Computed values

[r2SCAN+rVV10] tetragonal Cu4 O4 Pb1 Sr1 in I-4m2 (remark: doubtful: the cell and its end members may not have kept one structure): mixing enthalpy with respect to I41/amd SrCu₂O₂ and I41/amd PbCu₂O₂ = -9.986 meV/atom